We ran HSE06 on the (110) face of MgZnPtO4 (No. 74) (outermost layer half a layer of Zn, subsurface 2 O, from the bulk band edges) and found that its electron affinity is 3.63 eV.
When the (001) surface of CrThS3 (Pnma) (ending in 2 S over S, from the bulk band edges) is calculated with r²SCAN, the electron affinity is 3.71 eV.
When the (105) face of Ba2Ag2NiO2Se2 (No. 139) (outermost layer half a layer of O, subsurface Ag, from the bulk band edges) is calculated with r²SCAN, the electron affinity is 3.55 eV.
We ran r²SCAN on the (110) face of BaTiO3 (No. 20) (outermost layer BaO (out of Ba2Ti2O2), subsurface 2 O, BaTi2O (out of Ba2Ti2O2) and 4 O, from the bulk band edges) and found that its electron affinity is 1.86 eV. When BaTiO3 (phase not stated) is measured, the electron affinity is 3.82 eV (conduction band minimum relative to vacuum).
When the (1-10) face of CuP15 (No. 2) (outermost layer 2 P, subsurface P, from the bulk band edges) is calculated with HSE06, the electron affinity is 3.77 eV.
We ran HSE06 on the (0001) face of CaAl2Ge2O8 (No. 147) (outermost layer half a layer of Ca, subsurface 3 O, from the bulk band edges) and found that its electron affinity is 0.90 eV.
We ran HSE06 on the (120) face of LT-ZrMo2O8 (outermost layer O, subsurface O, O (out of MoO), half a layer of O, MoO, Mo (out of MoO), Zr and O, from the bulk band edges) and found that its electron affinity is 5.29 eV.
We ran HSE06 on the (112) face of TlPrMo2O8 (No. 126) (outermost layer O, subsurface O, from the bulk band edges) (remark: 4f levels left out) and found that its electron affinity is 3.09 eV.
When the (33-1) surface of Zn2MnTe3 (Cc) (ending in Zn2MnTe3 over Zn2MnTe3, from the bulk band edges) is calculated with r²SCAN+rVV10, the electron affinity is 3.62 eV.
We ran r²SCAN+rVV10 on the (010) surface of TlSnPS4 (Pna21) (ending in Tl (out of TlPS) over S, S, PS (out of TlPS), Sn, S, S, Sn, TlPS, S, S, S, S, TlPS and Sn, from the bulk band edges) and found that its electron affinity is 3.22 eV.
We ran r²SCAN+rVV10 on the (001) face of CsLa2CuSe4 (No. 63) (outermost layer CsCuSe, subsurface Se, from the bulk band edges) and found that its electron affinity is 2.96 eV.
We ran HSE06 on the (100) face of Nd3Au3Bi4 (No. 220) (outermost layer half a layer of Nd2Au2, subsurface 2 Bi, from the bulk band edges) (remark: 4f levels left out) and found that its electron affinity is 3.47 eV.
We ran HSE06 on the (001) face of Bi6MgNb3O18 (No. 1) (outermost layer O, subsurface O and Nb2O, from the bulk band edges) and found that its electron affinity is 6.28 eV.
We ran HSE06 on the (21-30) face of LaPO4 (No. 180) (outermost layer O (out of LaPO6), subsurface O, LaP (out of La2P2O2), O, 3 O (out of LaPO6), O, O, La2P2O (out of La2P2O2) and O, from the bulk band edges) and found that its electron affinity is 1.35 eV.
When the (103) surface of β-CdP2 (P43212) (ending in P over Cd, from the bulk band edges) is calculated with HSE06, the electron affinity is 3.50 eV.
We ran r²SCAN on the (20-1) face of Cu6Zn3Sn3Se4S8 (No. 8) (outermost layer Zn3Sn3S6, subsurface Cu6Se4S2, from the bulk band edges) and found that its electron affinity is 5.04 eV.